GGA-PBEsol run on SnSi3 in Imm2 finished: formation energy = 0.13 eV/atom
PET-MAD-S 1.6 (machine-learned potential) run on InB3P3As in P3m1 finished: formation energy = -0.06 eV/atom
GGA-PBEsol run on Ge5S4Se in R-3m finished: formation energy = -0.27 eV/atom
HSE run on K2NaSb in F-43m finished: formation energy = -0.46 eV/atom
GGA-PBEsol run on Cs5AuS2Se in P4/mmm finished: formation energy = -0.89 eV/atom
AM05 run on BaMg4La in F-43m finished: formation energy = -0.07 eV/atom
HSE run on NaCsTa2S4 in P-3m1 (remark: doubtful: it includes the strain energy of another functional's geometry) finished: formation energy = -1.21 eV/atom
OFR2 run on NbTi3 in I4/mmm finished: formation energy = 0.08 eV/atom
SCAN run on Zr4V2C3 in P31m finished: formation energy = -0.53 eV/atom
r2SCAN+D3(BJ) run on SrO4 in P2/m finished: formation energy = -1.02 eV/atom
GGA-PBEsol run on Ga2AlSb3 in Cmc21 finished: formation energy = -0.11 eV/atom
r2SCAN+D3(BJ) run on SrLaSi4 in I-4m2 (remark: doubtful: it includes the strain energy of another functional's geometry) finished: formation energy = -0.60 eV/atom